[r2SCAN+rVV10] triclinic lead orthogermanate (P1): E_f = -1.3 eV/atom
[MACE-MPA-0 (machine-learned potential)] trigonal HfNb2Ru3N6 (P312): E_f = -0.4 eV/atom
[DFT-r2SCAN] trigonal Na4Se3S (P3m1): E_f = -1.0 eV/atom
[DFT-HSE06] orthorhombic SrCaMn4P4 (Cmmm) (remark: doubtful): E_f = -0.7 eV/atom
[r2SCAN+rVV10] trigonal PtNiCuAl3 (P3m1): E_f = -0.7 eV/atom
[DFT-PBEsol] monoclinic NaCl2 (C2/m): E_f = -1.3 eV/atom
[DFT-PBEsol] monoclinic Ag2SiS3 (P2_1/c): E_f = -0.4 eV/atom
[DFT-PBEsol] Cu3BiS2Te2 (Cmm2): E_f = 0.1 eV/atom
[rVV10] orthorhombic W3MoO8 (Pmm2): E_f = -2.0 eV/atom
[OFR2] hexagonal Ta3Ti3Ge2Si (P-62m): E_f = -0.5 eV/atom
[DFT-r2SCAN] tetragonal Zn2GeTe4 (I-4): E_f = -0.3 eV/atom
[DFT-r2SCAN] orthorhombic KLiSe (Pnma): E_f = -1.4 eV/atom
[r2SCAN+rVV10] tetragonal SnMg3O4 (P-4m2): E_f = -2.3 eV/atom
[r2SCAN-L] tetragonal Rb2NbF4 (I4/mmm): E_f = -2.4 eV/atom
[DFT-r2SCAN] GaAl2PAs2 (Imm2): E_f = -0.6 eV/atom
[DFT (LDA)] LaScCu2 (Fm-3m): E_f = -0.1 eV/atom
[DFT-HSE06] monoclinic Ca2MnNi2 (C2/m): E_f = -0.1 eV/atom
[rev-vdW-DF2] Zr4W (I4/m) (remark: doubtful: it includes the strain energy of another functional's geometry): E_f = 0.0 eV/atom
[DFT (LDA)] trigonal TiZrPtS6 (P3m1) (remark: doubtful: it includes the strain energy of another functional's geometry): E_f = -1.2 eV/atom
[DFT-HSE06] Cu2CrO2 (P-3m1) (remark: not the ground state): E_f = -1.2 eV/atom
[DFT-PBEsol] trigonal Ba2AlIn3O8 (P3): E_f = -2.1 eV/atom
[DFT-PBEsol] triclinic RbLi2InBrCl5 (P1): E_f = -1.6 eV/atom
[DFT-HSE06] triclinic MnScAlS2Se2 (P1): E_f = -1.3 eV/atom
[DFT (LDA)] orthorhombic NbTa2W3 (Cmm2): E_f = 0.0 eV/atom